cubic copper (No. 225), cleavage along a (111) plane doped with Mn at Cu sites, 4.52 Mn atoms/nm² (1 per 4 primitive surface cells), charge-neutral supercell, cleaved between atomic layers 2.06 Å apart; r2SCAN; rigid-body separation energy E_sep at a crack opening of 2.2 Å: 2.792 J/m²; unrelaxed cleavage energy at full separation: 3.056 J/m²
cubic aluminium (No. 225), cleavage along a (111) plane doped with As at Al sites, 3.63 As atoms/nm² (1 per 4 primitive surface cells), charge-neutral supercell, cleaved between atomic layers 2.30 Å apart; r2SCAN; rigid-body separation energy E_sep at a crack opening of 0.25 Å: 0.113 J/m²; rigid-body separation energy E_sep at a crack opening of 0.45 Å: 0.311 J/m²; rigid-body separation energy E_sep at a crack opening of 0.49 Å: 0.354 J/m²; rigid-body separation energy E_sep at a crack opening of 0.65 Å: 0.523 J/m²; rigid-body separation energy E_sep at a crack opening of 0.9 Å: 0.754 J/m²; rigid-body separation energy E_sep at a crack opening of 1.4 Å: 1.089 J/m²
Co (P63/mmc), cleavage through a sheet of S on Co sites in the (0001) plane, 4.78 S per nm² or 1 per 4 primitive cells of the plane, neutral cell, cut between atomic planes 1.98 Å apart; PBEsol; rigid-body separation energy E_sep at a crack opening of 0.25 Å: 0.346 J/m²; rigid-body separation energy E_sep at a crack opening of 0.45 Å: 0.880 J/m²; rigid-body separation energy E_sep at a crack opening of 0.5 Å: 1.023 J/m²; rigid-body separation energy E_sep at a crack opening of 0.65 Å: 1.449 J/m²; rigid-body separation energy E_sep at a crack opening of 0.9 Å: 2.091 J/m²; rigid-body separation energy E_sep at a crack opening of 1.4 Å: 2.999 J/m²
cubic elemental silicon (No. 227), cleavage along a (111) plane doped with Be at Si sites, 1.95 Be atoms/nm² (1 per 4 primitive surface cells), charge-neutral supercell, cleaved between atomic layers 2.36 Å apart; r2SCAN; rigid-body separation energy E_sep at a crack opening of 2.2 Å: 2.746 J/m²; unrelaxed cleavage energy at full separation: 2.881 J/m²